Calculated properties

PET-OMat-S (machine-learned potential) gives orthorhombic As2Ba2Hg in Cmc21 a volume of 33.7 Å³/atom.
rev-vdW-DF2 predicts that hexagonal MoReTe4 in P-6m2 has a density of states within about 0.2 eV of the Fermi level of 0.664 states/eV per atom.
hybrid DFT (HSE06) gives CdZn7S5Se3 in P3m1 a computed smallest direct gap of 2.418 eV.
DFT (PBEsol) gives monoclinic Ge3Nb2Zr2 in C2/m a volume of 18.0 Å³/atom.